First-principles data

Sr2In2Si2PN5 (#1)
functional: MACE-MPA-0+D3(BJ) (machine-learned potential)
enthalpy of formation: -0.7 eV atom⁻¹

KNaSbH (#156)
functional: HISS
K0: 14 GPa